formula & system & method & remark & (0/-1) charge transition level above the VBM of amorphous Si3N4 [eV] \\
\hline
Si dangling bond (backed by three N) with added O near the interface of SiO2 on Si3N4 & in the amorphous Si3N4, 2.0 Å away from interface 1 & r²SCAN & one site in one model; the glass itself may hold the carrier; a lower structure may be missing; the defect moves or rebonds away from this site; the same calculation in HSE06 missed its lab check & 0.49 \\